Calculated properties

At the r2SCAN+rVV10 level, the reaction Ge-O + HCl → Ge-Cl + H-O of one molecule with one Ge-O bond in GeO₂ with an amorphous structure (at one 1.75 Å bond picked for a low transition state, with the attacked Ge bonded to 4 O, and the leaving O to 2 Ge at an angle of 119° to the bond, with the molecule beside it, before it reacts) (remark: a learned potential made the glass) shows a separation between the Ge under attack and the departing O of 1.75 Å, a distance from the molecule-derived Cl to the attacked Ge site of 5.12 Å, a distance d(Cl–H) between the molecule's Cl and the H being transferred of 1.29 Å and a d(O_leaving–H_transferred) of 5.30 Å.